Computed values

Compound & Symmetry & Case & Theory & Remark & Result \\
\hline
Cu2SiTe4 & P-42m, no. 111 & substitutional silver on the copper site (AgCu), 1/8 substitution & r²SCAN+SOC & doubtful: it includes the strain energy of another functional's geometry & substitution energy 0.21 eV \\
MgZn2Se3(100) & I-4m2, no. 119 & thickness t = 8.1 Å & r²SCAN+D3(BJ) & - & surface energy 0.58 J/m² \\
CoSb2-type iridium pernitride(010) & - & thickness t = 4.9 Å & HSE06 & doubtful: it includes the strain energy of another functional's geometry & surface energy 0.74 J/m² \\
Ni4PdGa3 & P4/mmm, no. 123 & - & PBEsol & - & volume 12.0 Å³ per atom \\